DFT results

Within r2SCAN+rVV10, one CO2 molecule in low-density amorphous form of SiO2 (at one supercell's bottleneck, ringed by 9 Si and 9 O atoms and centred 2.34 Å from the nearest atom of the empty host, with a closest C–O contact of 2.56 Å) (remark: the glass is a bond-switching model) is found to have a length of the hop over the barrier of 3.9 Å, a largest net move of an atom of the glass in the hop over the barrier of 0.4 Å, a barrier of that single hop from its shallower side (at coarser settings) of 0.10 eV and a barrier of that single hop from its deeper side (at coarser settings) of 0.74 eV.